Calculated properties

formula & space group & theory & conduction-band effective mass [m₀] \\
\hline
CsC$_2$N$_7$O$_6$ & No. 2 & DFT-r2SCAN & 20.00 \\
Nd$_4$N$_2$S$_3$ & No. 12 & DFT-r2SCAN & 1.10 \\
C$_9$H$_{11}$ClN$_6$O$_2$ & No. 4 & r2SCAN+rVV10 & 4.50 \\
Sr$_2$O(SO$_4$) & No. 12 & DFT-r2SCAN & 0.54 \\
C$_{14}$H$_{12}$MnN$_6$O$_6$ & No. 14 & r2SCAN+rVV10 & 4.50 \\
C$_{18}$H$_{10}$ClN$_3$O$_3$ & No. 2 & r2SCAN+rVV10 & 7.60 \\
Li$_4$RaBi$_2$ & No. 166 & r2SCAN+rVV10 & 0.36 \\
NaNdSiS$_4$ & No. 11 & DFT-r2SCAN & 1.10 \\